Simulation summary

We ran HSEsol on ordered Sr0.25Ca0.75Se in #221 (remark: doubtful: it includes the strain energy of another functional's geometry) and found that its mixing energy relative to SrSe and CaSe in the Fm-3m structure is 21.68 meV per atom.